First-principles data

Crystal, Case, Theory, Remark, Result
the aqueous reaction CH3C(O)OOH + SiF3(SiH2CH3) → CH3COOH + SiF3(OSiH2CH3), "undissociated molecules at 1 mol/L in pure water, no explicit solvent", PBE0-D3(BJ)/SMD//B3LYP-D4, checked against only a few measurements, change in Gibbs energy on reaction at 25 °C -522.9 kJ mol⁻¹
reaction SiF(NH2)2(N(SiH3)2) + H2O2 → SiF(NH2)2(OOH) + SiH3(NHSiH3) in aqueous solution, "1 M undissociated species in pure water, implicit solvent only", PBE0-D3(BJ)/SMD//B3LYP-D4, checked against only a few measurements, change in Gibbs energy on reaction at 25 °C -13.3 kJ mol⁻¹
the aqueous reaction Si(OH)3(OC(O)(CH3)) + HF → CH3COOH + SiF(OH)3, "undissociated molecules at 1 mol/L in pure water, no explicit solvent", PBE0-D3(BJ)/SMD//B3LYP-D4, checked against only a few measurements; the continuum hydrates HF too weakly, change in Gibbs energy on reaction at 25 °C -57.8 kJ mol⁻¹
solution-phase reaction HF + GeH(GeH3)(SiH3)2 → GeF(GeH3)(SiH3)2 + H2 (solvent: water), "1 M undissociated species in pure water, implicit solvent only", DLPNO-CCSD(T)/CBS//B3LYP-D4 plus ωB97M-V/SMD solvation, checked against only a few measurements; the continuum hydrates HF too weakly, change in Gibbs energy on reaction at 25 °C -9.3 kJ mol⁻¹
reaction HF + Al(OH)2(NHAlCl2(H2O))(H2O) → Al(OH)2(NH2)(H2O) + AlFCl2(H2O) in water, "1 M undissociated species in pure water, implicit solvent only", PBE0-D3(BJ)/SMD//B3LYP-D4, checked against only a few measurements; the continuum hydrates HF too weakly, change in Gibbs energy on reaction at 25 °C -70.2 kJ mol⁻¹
the aqueous reaction HF + [SiF3(BH3)]⁻ → SiF4 + [BH4]⁻, "undissociated molecules at 1 mol/L in pure water, no explicit solvent", ωB97M-V/C-PCM//B3LYP-D4, checked against only a few measurements; continuum solvation is poor at so high a charge, change in Gibbs energy on reaction at 25 °C -55.0 kJ mol⁻¹
solution-phase reaction HBr + Zn(OH)(SH)(H2O)2 → H2S + ZnBr(OH)(H2O)2 (solvent: water), "1 M undissociated species in pure water, implicit solvent only", ωB97M-V/SMD//B3LYP-D4, checked against only a few measurements, change in Gibbs energy on reaction at 25 °C -71.1 kJ mol⁻¹; ΔE_rxn (electronic) -72.8 kJ mol⁻¹
solution-phase reaction NH2OH + SiF2(OH)(CH2SiH3) → SiH3(CH3) + SiF2(OH)(ONH2) (solvent: water), "1 M undissociated species in pure water, implicit solvent only", DLPNO-CCSD(T)/CBS//B3LYP-D4 plus ωB97M-V/SMD solvation, checked against only a few measurements, change in Gibbs energy on reaction at 25 °C -73.0 kJ mol⁻¹